Calculated properties

- shorted HfO2 FeCAP (Pca21 phase, (001) orientation) with CoAl(110) on both sides, single-domain film of 8 cation layers, sharp interfaces, CoAl (CsCl structure) strained to the film lattice, P relative to cubic fluorite: LDA on r2SCAN+rVV10 geometries (remark: the same calculation in HSE06 missed its lab check; the electrode is strained by up to 7.3%) p-type Schottky barrier with polarisation pointing towards the interface 1.91 eV
- dissociation of adsorbed Ru(cyclo[CCHCHCHCH]) into Ru* and cyclo[CCHCHCHCH]* on Ru(10-11): harmonic transition-state theory on rev-vdW-DF2 (remark: this method missed its lab check on barriers; an adsorbate's ring lies on the surface, and has nearly left its metal) log10(k1/s⁻¹), forward step, T = 200 °C 6.5, log10(k1/s⁻¹), forward step, T = 300 °C 7.7, log10(k1/s⁻¹), forward step, T = 400 °C 8.6